the reactant complex of the gas-phase protolysis Co(tmeda)Cl2 + HCOOH → Co(tmeda)(HCOO)Cl + HCl (quartet; tmeda: tetramethylethylenediamine) was studied in PW6B95-D3(BJ)//ωB97X-D3(BJ) (remark: not checked against measurements), where its enthalpy relative to the separated reactants at 298 K equals -54.5 kJ/mol.